CsTlSnCl6 [F-43m]; r2SCAN+rVV10, averaged at 300 K; average effective mass of holes 2.08 mₑ